According to DFT (PBEsol), boron diffusing interstitially in quartz-type GeO2 (path: the lowest for long-range travel along one line, charge +3) (remark: depends on the cell's size; not checked against measurements) has a migration barrier of 0.58 eV.

According to r2SCAN meta-GGA, Ga migration by the vacancy mechanism in cubic Sc2O3 in Ia-3 (path: the lowest for long-range travel, on Sc's site, paired with a vacancy of Sc, charge -3) (remark: not checked against measurements) has a migration barrier of 2.24 eV.

At the r2SCAN meta-GGA level, diffusion of the O self-interstitial along the (210) twin boundary in monoclinic HfO2 (defect charge -2) (remark: this method missed its lab check; no finite-size charge correction; the two grains differ in potential) shows a [001] migration barrier of 1.11 eV, an E_a for in-plane migration perpendicular to [001] of 1.86 eV and a lowest-direction migration energy relative to bulk of 0.89 eV.

According to RPBE on r2SCAN geometries, germanium diffusing interstitially in MoC in No. 187 (remark: not checked against measurements) has an activation energy for migration within the (001) plane of 1.56 eV, an upper bound on the migration barrier for three-dimensional diffusion of 4.47 eV, a formation energy of the highest transition state for Ge migration, referenced to bulk Ge of 8.56 eV, a true interstitial energy above the ground-state configuration on a host lattice site of 0.84 eV and an E_m for the direct interstitial mechanism, solute never residing on a host site of 3.58 eV.

According to PBEsol on r2SCAN geometries, gold diffusion by exchange with a vacancy in TiSi in No. 62 (replacing titanium, paired with a titanium vacancy, with b < c < a) (remark: not checked against measurements; activation energies built on it missed their lab check) has a migration barrier E_m (∥ [010]) of 3.27 eV, an upper bound on the migration barrier for three-dimensional diffusion of 3.79 eV and a highest transition-state energy among the impurity hops, referenced to the ground-state impurity–vacancy complex of 0.84 eV.

According to RPBE on r2SCAN geometries, osmium diffusing interstitially in TiC in No. 225 (remark: not checked against measurements) has a migration barrier in all three dimensions of 1.17 eV and a formation energy of the highest transition state for Os migration, referenced to bulk Os of 9.50 eV.

According to DFT (PBEsol), Σ3 (112)[1-10] symmetric tilt grain-boundary diffusion of the substitutional Zn–vacancy pair, vacancy on Ru sites, in CsCl-type RuAl (remark: not checked against measurements; a path might leave an antisite behind) has a [11-1] migration barrier of 3.18 eV, a lowest-direction migration energy relative to bulk of 0.06 eV and a migration barrier in the easiest direction minus the bulk's, plus the segregation energy of -0.60 eV.

At the DFT (PBEsol) level, diffusion of the Co vacancy along the Σ5 (310)[001] symmetric tilt grain boundary in fluorite CoSi2 (remark: not checked against measurements) shows a [001] migration barrier of 2.23 eV, a lowest-direction migration energy relative to bulk of -0.33 eV and a migration barrier in the easiest direction minus the bulk's, plus the segregation energy of -1.36 eV.

At the r2SCAN meta-GGA level, vanadium diffusing interstitially in HfSiO4 in No. 141 (path: the lowest for long-range travel along one line, charge +2) (remark: not checked against measurements) shows a migration barrier of 1.05 eV and an activation volume for migration (positive when the barrier increases with pressure) of 2.3 Å³.

According to PBEsol on r2SCAN geometries, indium diffusion by exchange with a vacancy in Ta2C in No. 164 (substituting for Ta, as a complex with a vacant Ta site) (remark: not checked against measurements; activation energies built on it missed their lab check) has an activation energy for migration within the (001) plane of 4.01 eV, an upper bound on the migration barrier for three-dimensional diffusion of 6.21 eV and a highest transition-state energy among the impurity hops, referenced to the ground-state impurity–vacancy complex of 1.93 eV.

According to r2SCAN meta-GGA, iridium diffusion by exchange with a vacancy in ZrC in No. 225 (substituting for C, as a complex with a vacant C site) (remark: not checked against measurements; activation energies built on it missed their lab check) has a migration barrier in all three dimensions of 2.80 eV and a highest transition-state energy among the impurity hops, referenced to the ground-state impurity–vacancy complex of 1.10 eV.

At the RPBE on r2SCAN geometries level, germanium diffusion by exchange with a vacancy in RhAl in No. 221 (substituting for Al, as a complex with a vacant Al site) (remark: not checked against measurements; an upper bound; activation energies built on it missed their lab check) shows a migration barrier in all three dimensions of 2.04 eV and a highest transition-state energy among the impurity hops, referenced to the ground-state impurity–vacancy complex of 1.49 eV.

At the DFT (PBEsol) level, bromine diffusing interstitially in zinc-blende GaAs (path: the lowest for long-range travel, charge +1) shows a migration barrier of 1.14 eV.

According to RPBE on r2SCAN geometries, yttrium diffusion by exchange with a vacancy in Ti5Si3 in No. 193 (substituting for Ti, as a complex with a vacant Ti site) (remark: not checked against measurements; an upper bound; activation energies built on it missed their lab check) has a migration barrier E_m (∥ [001]) of 2.62 eV, an upper bound on the migration barrier for three-dimensional diffusion of 3.92 eV and a highest transition-state energy among the impurity hops, referenced to the ground-state impurity–vacancy complex of 1.57 eV.

According to HSE06 hybrid DFT, vacancy-mediated indium diffusion on the calcium sublattice in fluorite CaF2 (path: the lowest for long-range travel, charge -1) (remark: not checked against measurements) has a migration barrier of 2.19 eV, an activation volume for migration (positive when the barrier increases with pressure) of 21.0 Å³, a rate of change of the diffusion barrier with equibiaxial tensile strain in the (001) plane, lowest value over orientations of -204 meV/%, a highest slope of migration energy vs. tensile biaxial strain in the (001) plane among hop orientations of -102 meV/%, a lowest (signed) strain coefficient of the migration energy among orientations, under uniaxial tension along [110] of -84 meV/% and a max. dE_m/dε over orientations (uniaxial stress ∥ [110], tensile ε > 0) of 31 meV/%.

At the RPBE on r2SCAN geometries level, iridium diffusing interstitially in Ti in No. 194 (remark: not checked against measurements; activation energies built on it missed their lab check) shows a migration barrier in all three dimensions of 0.24 eV.

According to r2SCAN meta-GGA, an adsorbed W atom on the Si termination of C11b WSi2(101) (bulk-terminated, minimum-surface-energy termination) (remark: this method missed its lab check on pure metals' adatoms; a lower path may exist; uses lower magnetic states in which it wasn't relaxed; this ideal face wouldn't be stable in equilibrium) has an activation energy for migration across [010] of 1.96 eV.

According to HSE06 hybrid DFT, gold diffusing interstitially in sinoite (Si2N2O) (path: the lowest for long-range travel along one line, charge -1) (remark: not checked against measurements) has a migration barrier of 0.57 eV.

According to RPBE on r2SCAN geometries, Rh migration by the vacancy mechanism in TaSi2 in P6222 (on Si's site, paired with a vacancy of Si) (remark: not checked against measurements; activation energies built on it missed their lab check) has a migration barrier E_m (∥ [001]) of 0.88 eV, an upper bound on the migration barrier for three-dimensional diffusion of 1.23 eV and a highest transition-state energy among the impurity hops, referenced to the ground-state impurity–vacancy complex of 0.76 eV.

At the PBEsol on r2SCAN geometries level, chromium diffusing interstitially in NiSi in No. 62 (c > a > b) (remark: not checked against measurements) shows an activation energy for migration within the (100) plane of 2.88 eV, an upper bound on the migration barrier for three-dimensional diffusion of 3.10 eV, a formation energy of the highest transition state for Cr migration, referenced to bulk Cr of 4.79 eV, a true interstitial energy above the ground-state configuration on a host lattice site of 1.60 eV and an E_m for the direct interstitial mechanism, solute never residing on a host site of 1.28 eV.

At the optB86b-vdW on r2SCAN geometries level, indium diffusion by exchange with a vacancy in IrO2 in No. 136 (substituting for Ir, as a complex with a vacant Ir site) (remark: not checked against measurements; activation energies built on it missed their lab check) shows a migration barrier E_m (∥ [1-10]) of 4.47 eV, an in-plane (001) migration barrier, upper bound of 4.54 eV, an upper bound on the migration barrier for three-dimensional diffusion of 4.68 eV and a highest transition-state energy among the impurity hops, referenced to the ground-state impurity–vacancy complex of 2.46 eV.

At the r2SCAN meta-GGA level, vacancy-mediated nitrogen diffusion on the oxygen sublattice in ZrSiO4 in No. 141 (path: the lowest for long-range travel, charge -1) (remark: not checked against measurements) shows a migration barrier of 3.73 eV.

At the r2SCAN meta-GGA level, sulfur diffusing interstitially in θ-Al2O3 (path: the lowest for long-range travel along one line, charge 0) (remark: not checked against measurements) shows a migration barrier of 0.10 eV, an activation volume for migration (positive when the barrier increases with pressure) of 2.3 Å³, a ∂E_m/∂ε_biax in the (001) plane, tensile strain positive of 50 meV/% and a slope of the hopping barrier versus tensile strain for uniaxial loading along [100] of 20 meV/%.

At the r2SCAN meta-GGA level, diffusion of the Ru vacancy along the coincidence interface of RuAl(110) with N-terminated TiN(111) (periodic interface cell with 13:21 surface cells, 11.3° between the lattices, TiN strain 1.7% × -1.2%) (remark: this method missed its lab check; an idealized interface) shows a [001] migration barrier of 2.71 eV, a [1-10] migration barrier of 2.71 eV, a lowest-direction migration energy relative to bulk of 0.60 eV and a migration barrier in the easiest direction minus the bulk's, plus the segregation energy of -1.45 eV.

According to r2SCAN meta-GGA, Ta migration by the vacancy mechanism in Os in P63/mmc (on Os's site, paired with a vacancy of Os) (remark: not checked against measurements) has an activation energy for migration within the (001) plane of 3.22 eV, an upper bound on the migration barrier for three-dimensional diffusion of 3.35 eV, a highest transition-state energy among the impurity hops, referenced to the ground-state impurity–vacancy complex of 2.24 eV and an impurity–vacancy binding energy (positive if attractive) of 0.18 eV.

At the optB86b-vdW on r2SCAN geometries level, nickel diffusion by exchange with a vacancy in Ag in No. 225 (substituting for Ag, as a complex with a vacant Ag site) (remark: not checked against measurements) shows a migration barrier in all three dimensions of 0.98 eV, a highest transition-state energy among the impurity hops, referenced to the ground-state impurity–vacancy complex of 0.98 eV and an impurity–vacancy binding energy (positive if attractive) of 0.02 eV.

According to r2SCAN meta-GGA, diffusion of the pair of substitutional Al and a vacancy on Si sites along the (113) twin boundary in C54 TiSi2 (in the a<b<c setting) (remark: not checked against measurements; may depend on the cell's width) has a [1-10] migration barrier of 1.13 eV, an E_a for in-plane migration perpendicular to [1-10] of 2.16 eV, a lowest-direction migration energy relative to bulk of 0.37 eV and a migration barrier in the easiest direction minus the bulk's, plus the segregation energy of -2.01 eV.

At the optB86b-vdW on r2SCAN geometries level, lithium diffusing interstitially in RuSi in No. 221 (remark: not checked against measurements) shows a migration barrier in all three dimensions of 0.36 eV, a formation energy of the highest transition state for Li migration, referenced to bulk Li of 5.16 eV, a true interstitial energy above the ground-state configuration on a host lattice site of 0.34 eV and an E_m for the direct interstitial mechanism, solute never residing on a host site of 0.17 eV.

According to PBEsol on r2SCAN geometries, yttrium diffusion by exchange with a vacancy in W in No. 229 (substituting for W, as a complex with a vacant W site) (remark: not checked against measurements) has a migration barrier in all three dimensions of 1.98 eV, a highest transition-state energy among the impurity hops, referenced to the ground-state impurity–vacancy complex of 0.45 eV and an impurity–vacancy binding energy (positive if attractive) of 0.54 eV.

According to r2SCAN meta-GGA, magnesium diffusing interstitially in HfB2 in No. 191 (remark: not checked against measurements) has an activation energy for migration within the (001) plane of 2.53 eV, a migration barrier in all three dimensions of 3.20 eV, a true interstitial energy above the ground-state configuration on a host lattice site of 2.00 eV and an E_m for the direct interstitial mechanism, solute never residing on a host site of 0.54 eV.

According to PBEsol on r2SCAN geometries, gallium diffusing interstitially in HfC in No. 225 (remark: not checked against measurements) has a migration barrier in all three dimensions of 1.92 eV and a formation energy of the highest transition state for Ga migration, referenced to bulk Ga of 8.90 eV.

According to DD-PBE0, diffusion of the pair of substitutional As and a vacancy on Si sites along the Σ19 (331)[1-10] symmetric tilt grain boundary in diamond-cubic Si (defect charge 0) (remark: not checked against measurements) has a [11-6] migration barrier of 2.17 eV.